{"formula": "BMo4Si", "sg": "P4/mcc", "xc": "HSE12s", "DOS near E_F (about ±0.4 eV) [states/eV per atom]": 0.557}
{"formula": "Ga6InP3Sb4", "sg": "Cm", "case": "neutral gallium on the antimony site (site 3 of 4), supercell of 42 atoms", "xc": "optPBE-vdW", "computed energy of the lowest unoccupied state relative to the highest occupied state [eV]": 0.000}
{"formula": "InPt5", "case": "(010) surface slab, film thickness ~12 Å", "xc": "DFT-r2SCAN", "DOS near E_F (about ±0.2 eV) [states/eV per atom]": 0.894}
{"formula": "L12 InPt3(111) surface", "sg": "Pm-3m", "case": "d_slab = 6.9 Å", "xc": "TM", "DOS near E_F (about ±0.2 eV) [states/eV per atom]": 0.896}
{"formula": "AsGaInSb", "sg": "P3m1", "xc": "DFT (LDA)", "computed electronic band gap [eV]": 0.00}
{"formula": "CsEuS2", "sg": "R-3m", "xc": "DFT-HSE06", "remark": "doubtful", "computed electronic band gap [eV]": 1.15}
{"formula": "Ba2Zn", "sg": "I4/mmm", "xc": "PET-OMat-S (machine-learned potential)", "volume per atom [Å³ per atom]": 43.8}
{"formula": "BMo", "sg": "I4_1/amd", "xc": "DFT-PBEsol", "DOS near E_F (about ±0.2 eV) [states/eV per atom]": 0.333}
{"formula": "Sc8SeSi3Te4", "sg": "R-3m", "xc": "vdW-DF3-opt1", "DOS near E_F (about ±0.4 eV) [states/eV per atom]": 0.359}
{"formula": "MnNi4Pt4", "sg": "I4/mmm", "xc": "DFT-PBEsol", "volume per atom [Å³ per atom]": 12.9}
{"formula": "AlPdRhZn(110) surface", "sg": "P4mm", "case": "d_slab = 6.4 Å", "xc": "HSE12s", "remark": "doubtful: it includes the strain energy of another functional's geometry", "surface energy per unit area [J/m^2]": 1.65}
{"formula": "AlO4W", "sg": "C2/m", "case": "bromine-for-oxygen substitution (site 2 of 3), 1 out of 24", "xc": "DFT-r2SCAN", "remark": "doubtful: two programs disagree under PBEsol", "net spin magnetization integrated over the cell [Bohr magnetons]": 1}
{"formula": "SrPS4", "sg": "P-1", "case": "(001) surface, 14.9 Å film", "xc": "DFT-HSE06", "average nearest-neighbor distance [Å]": 2.190, "distance between the top and bottom atomic planes of the slab [Å]": 14.17, "shortest interatomic distance d_min [Å]": 1.994}
{"formula": "In2Zn", "sg": "Fm-3m", "case": "tin-for-indium substitution, 1 out of 16", "xc": "DFT-r2SCAN", "lattice parameter a [Å]": 6.547, "average of the 4 shortest interatomic distances from the doping site [Å]": 2.827, "per-atom volume change ΔV/V_0 [%]": 0.238}
{"formula": "Hf4Rh5Sc(110) surface", "sg": "P4/mmm", "case": "d_slab = 4.6 Å", "xc": "DFT (LDA)", "remark": "doubtful: it includes the strain energy of another functional's geometry", "surface energy per unit area [J/m^2]": 1.94}
{"formula": "Fe5Pt2PdNi2", "sg": "P4/mmm", "case": "(110) surface, 7.4 Å film", "xc": "DFT-HSE06", "remark": "doubtful", "electron work function [eV]": 4.60}
{"formula": "ordered Hf0.5Zr0.5Pt8", "sg": "C2/m", "xc": "optPBE-vdW", "remark": "doubtful: it includes the strain energy of another functional's geometry", "E_mix (ref. HfPt8 and ZrPt8, both I4/mmm) [meV per atom]": 0.039}
{"formula": "C2GaInSc4Y2", "sg": "I4/mmm", "xc": "HSEsol", "computed electronic band gap [eV]": 0.00}
{"formula": "ordered Ta0.25Nb0.75W", "sg": "Pmmm", "xc": "rMS-RPBEl", "DOS near E_F (about ±0.4 eV) [states/eV per atom]": 0.729}
{"formula": "Be2S3TeZn2", "sg": "Cm", "xc": "DFT (LDA)", "remark": "doubtful", "electron effective mass [m₀]": 0.40}
{"formula": "Cu2PdTi2Zn2", "sg": "R-3m", "xc": "DFT-HSE06", "computed electronic band gap [eV]": 0.00}
{"formula": "Mo3TaTi(010) surface", "sg": "Fmm2", "case": "d_slab = 9.1 Å", "xc": "DFT-r2SCAN", "average nearest-neighbor distance [Å]": 2.699, "distance between the top and bottom atomic planes of the slab [Å]": 6.942, "shortest interatomic distance d_min [Å]": 2.674}
{"formula": "CuFePt", "sg": "Imm2", "xc": "MACE-MPA-0 (machine-learned potential)", "ΔE_f [eV/atom]": -0.13}
{"formula": "Ni6In2SnSb", "sg": "P2", "xc": "DFT-r2SCAN", "DOS near E_F (about ±0.4 eV) [states/eV per atom]": 0.585}